{"compound": "GaGeBi2", "space_group": "P6_3/mmc", "method": "r²SCAN+rVV10", "volume per atom [Å^3/atom]": 27.5}
{"compound": "Cu2CoSe3", "space_group": "P321", "method": "r²SCAN+rVV10", "volume per atom [Å^3/atom]": 17.5}
{"compound": "NiBTe3", "space_group": "P-31c", "method": "r²SCAN+rVV10", "volume per atom [Å^3/atom]": 21.7}
{"compound": "Y5C3P", "space_group": "Cmcm", "method": "r2SCAN meta-GGA", "volume per atom [Å^3/atom]": 19.3}
{"compound": "Ba3La2Sb4", "space_group": "C222_1", "method": "r2SCAN meta-GGA", "volume per atom [Å^3/atom]": 38.3}
{"compound": "PtIrBr7", "space_group": "Pnma", "method": "r²SCAN+rVV10", "volume per atom [Å^3/atom]": 26.9}
{"compound": "Bi4Fe2O9", "space_group": "P-42_1c", "method": "r²SCAN+U", "volume per atom [Å^3/atom]": 14.5}
{"compound": "BaGe2NbN5", "space_group": "P212121", "method": "r2SCAN meta-GGA", "volume per atom [Å^3/atom]": 15.2}